Calculated properties

We ran transition-state theory on HSE06-D3(BJ)//r²SCAN+rVV10 on MoO2Cl2 adsorbed on a full inhibitor layer of CF3COOH (bound by CF3COOH + NH2* → C2O2F3* + NH3; 3.4 per nm²), less one molecule per cell, on amorphous Si3N4 with 4.3×10¹⁴ cm⁻² NH2 and 4.3×10¹⁴ cm⁻² NH (1.16 nm² cell) (remark: not checked against measurements; one patch of a glass that a learned potential made; the slab has a lower form; with estimated vibrations) and found that its Arrhenius activation energy for molecular desorption (400 °C) is 1.02 eV, its log10(k_des/s⁻¹) for molecular desorption at 250 °C is 8.1, its log10(k_des/s⁻¹) for molecular desorption at 400 °C is 10.3 and its log10(k_des/s⁻¹) for molecular desorption at 550 °C is 11.7.

When dicarbonyl(methylcyclopentadienyl)(nitrosyl)molybdenum adsorbed on a full inhibitor layer of butanethiol (bound by BuSH → C4H9* + S* + ½ H2; 2.7 per nm²), less one molecule per cell, on bare W(110) (1.48 nm² cell) is calculated with transition-state theory on r²SCAN+rVV10 (remark: not checked against measurements; with estimated vibrations), the Arrhenius activation energy for molecular desorption (250 °C) is 0.91 eV, the log10 of the pre-exponential factor for molecular desorption in s⁻¹ at 250 °C is 17.9, the log10(k_des/s⁻¹) for molecular desorption at 150 °C is 7.0, the log10(k_des/s⁻¹) for molecular desorption at 250 °C is 9.1 and the log10(k_des/s⁻¹) for molecular desorption at 350 °C is 10.5.

We ran transition-state theory on r²SCAN+rVV10 on Mo(CO)6 adsorbed on bare Cu(111) (0.88 nm² cell) and found that its Arrhenius activation energy for molecular desorption (250 °C) is 0.61 eV, its log10 of the pre-exponential factor for molecular desorption in s⁻¹ at 250 °C is 17.1, its log10(k_des/s⁻¹) for molecular desorption at 150 °C is 9.8, its log10(k_des/s⁻¹) for molecular desorption at 250 °C is 11.2, its log10(k_des/s⁻¹) for molecular desorption at 350 °C is 12.2 and its log10(k_des/s⁻¹) for molecular desorption at 450 °C is 12.8.

We ran transition-state theory on ωB97M-V//r²SCAN+rVV10 on diethyl sulfide adsorbed on amorphous HfO2 film surface with an areal OH density of 6.7/nm² (1.19 nm² cell) (remark: not checked against measurements; one patch of a glass that a learned potential made) and found that its Arrhenius activation energy for molecular desorption (250 °C) is 1.17 eV, its log10(k_des/s⁻¹) for molecular desorption at 150 °C is 2.9, its log10(k_des/s⁻¹) for molecular desorption at 250 °C is 5.6, its log10(k_des/s⁻¹) for molecular desorption at 350 °C is 7.4 and its log10(k_des/s⁻¹) for molecular desorption at 450 °C is 8.7.

We ran transition-state theory on HSE06-D3(BJ)//r²SCAN+rVV10 on (tert-butyl)phosphine adsorbed on SiOCH model surface of methylated a-SiO2 (2.8 Si-CH3/nm², 1.4 OH/nm²) (1.45 nm² cell) (remark: not checked against measurements; one patch of a glass that a learned potential made; the slab may have a lower form) and found that its Arrhenius activation energy for molecular desorption (250 °C) is 0.65 eV, its log10(k_des/s⁻¹) for molecular desorption at 150 °C is 8.9, its log10(k_des/s⁻¹) for molecular desorption at 250 °C is 10.4, its log10(k_des/s⁻¹) for molecular desorption at 350 °C is 11.4 and its log10(k_des/s⁻¹) for molecular desorption at 450 °C is 12.1.

We ran transition-state theory on optB88-vdW//r²SCAN+rVV10 on (cyclopentadienyl)trimethoxohafnium adsorbed on clean Ru(0001) (1.01 nm² cell) (remark: not checked against measurements) and found that its Arrhenius activation energy for molecular desorption (250 °C) is 2.40 eV, its log10(k_des/s⁻¹) for molecular desorption at 150 °C is -5.7, its log10(k_des/s⁻¹) for molecular desorption at 250 °C is -0.2, its log10(k_des/s⁻¹) for molecular desorption at 350 °C is 3.5 and its log10(k_des/s⁻¹) for molecular desorption at 450 °C is 6.1.

When Mo(CO)6 adsorbed on a full inhibitor layer of butanoic acid (bound by nPrCOOH + OH* → C4H7O2* + H2O; 4.5 per nm²), less one molecule per cell, on amorphous Al2O3 with 7.2 OH per nm² (1.11 nm² cell) is calculated with transition-state theory on HSE06-D3(BJ)//r²SCAN+rVV10 (remark: not checked against measurements; one patch of a glass that a learned potential made; the reference layer relaxed to a lower form; the slab has a lower form; with estimated vibrations), the Arrhenius activation energy for molecular desorption (250 °C) is 0.77 eV, the log10(k_des/s⁻¹) for molecular desorption at 150 °C is 7.2, the log10(k_des/s⁻¹) for molecular desorption at 250 °C is 9.0 and the log10(k_des/s⁻¹) for molecular desorption at 350 °C is 10.2.

When MoCl5 adsorbed on a full inhibitor layer of 1-octanethiol (bound by OctSH → C8H17S* + ½ H2; 5.9 per nm²), less one molecule per cell, on bare Mo(110) (1.54 nm² cell) is calculated with transition-state theory on rev-vdW-DF2//r²SCAN+rVV10 (remark: not checked against measurements; each molecule is taken to wait as the bound ion; it binds more strongly between the inhibitors; the adsorbed precursor is ionized, so this holds only at about one per cell; the reference layer relaxed to a lower form; with estimated vibrations), the Arrhenius activation energy for molecular desorption (400 °C) is 1.08 eV, the log10(k_des/s⁻¹) for molecular desorption at 250 °C is 6.4, the log10(k_des/s⁻¹) for molecular desorption at 400 °C is 8.8 and the log10(k_des/s⁻¹) for molecular desorption at 550 °C is 10.2.

We ran transition-state theory on rev-vdW-DF2//r²SCAN+rVV10 on acetic acid adsorbed on clean (100) surface of TiN (1.16 nm² cell) (remark: not checked against measurements; its electronic state is in doubt) and found that its Arrhenius activation energy for molecular desorption (250 °C) is 1.00 eV, its log10(k_des/s⁻¹) for molecular desorption at 150 °C is 5.2, its log10(k_des/s⁻¹) for molecular desorption at 250 °C is 7.5, its log10(k_des/s⁻¹) for molecular desorption at 350 °C is 9.1 and its log10(k_des/s⁻¹) for molecular desorption at 450 °C is 10.1.

We ran transition-state theory on rev-vdW-DF2//r²SCAN+rVV10 on dicarbonyl(cyclopentadienyl)(ethyl)ruthenium adsorbed on amorphous TiO2 with 4.1 OH per nm² (1.46 nm² cell) (remark: not checked against measurements; one patch of a glass that a learned potential made) and found that its Arrhenius activation energy for molecular desorption (250 °C) is 0.71 eV, its log10(k_des/s⁻¹) for molecular desorption at 150 °C is 9.5, its log10(k_des/s⁻¹) for molecular desorption at 250 °C is 11.2, its log10(k_des/s⁻¹) for molecular desorption at 350 °C is 12.3 and its log10(k_des/s⁻¹) for molecular desorption at 450 °C is 13.0.

When MoO2Cl2 adsorbed on amorphous MoO3 with 4.1 OH per nm² (a model of molybdenum's native oxide) (1.46 nm² cell) is calculated with transition-state theory on HSE06-D3(BJ)//r²SCAN+rVV10 (remark: not checked against measurements; one patch of a glass that a learned potential made), the Arrhenius activation energy for molecular desorption (250 °C) is 0.71 eV, the log10(k_des/s⁻¹) for molecular desorption at 150 °C is 9.1, the log10(k_des/s⁻¹) for molecular desorption at 250 °C is 10.8, the log10(k_des/s⁻¹) for molecular desorption at 350 °C is 11.9 and the log10(k_des/s⁻¹) for molecular desorption at 450 °C is 12.6.